Calculated properties

PbS2Se3Sn4 [Imm2, #44]; DFT (PBEsol) (remark: doubtful: the cell and its end members may not have kept one structure); mixing energy relative to Pb5S2Se3 and Sn5S2Se3 in the Immm structure 0.700 meV atom⁻¹